Computed values

When V3Rh2 in I4/mmm, tetragonal is calculated with PET-MAD-S 1.6 (machine-learned potential), the V/N is 13.5 Å3/atom.

We ran r²SCAN+rVV10 on an ultrathin sheet of BaBi2O4 in R-3m, rhombohedral (3 layers) and found that its theoretical smallest valence-to-conduction band gap at the same k-point is 2.979 eV.

When the (110) facet of La3Ag4Sn2Ge2 in C2/m, monoclinic (19.4 Å film) is calculated with r²SCAN+SOC, the theoretical band gap Eg is 0.00 eV.

When the (11-20) facet of ScRu2CoGa4 in R-3m, rhombohedral (8.5 Å film) is calculated with DFT (PBEsol), the specific surface energy is 1.61 J/m².

We ran vdW-DF3-opt2 on sulfur at the tellurium position (8-fold site) in Y7Co2Te2 in Imm2, orthorhombic (1 in 6) (remark: doubtful: it includes the strain energy of another functional's geometry) and found that its substitution energy is -0.95 eV.

We ran vdW-DF3-opt2 on the (100) facet of SrAuCuSi2 in I-4m2, tetragonal (4.2 Å film) (remark: doubtful: it includes the strain energy of another functional's geometry) and found that its specific surface energy is 1.12 J/m².

We ran r2SCAN meta-GGA on Rb2Hg3Sn2S8 in P-1 and found that its formation energy from the elements is -0.66 eV atom⁻¹.

We ran DFT (PBEsol) on the (100) facet of RbCuO2 in C2/c, monoclinic (12.7 Å film) and found that its specific surface energy is 0.45 J/m².